DFT results

low-density amorphous InGaZnO4 (4.75 g/cm³), 24 Ga atoms, defect-free, melt-quenched sample 2; DFT-r2SCAN (remark: such values missed their lab check; a learned potential made the glass); avg. ⁷¹Ga QCC magnitude (C_Q, all sites): 18.7 MHz